Cs2BeSiO4 (Cm) by r2SCAN+rVV10 => volume 17.8 Å³ per atom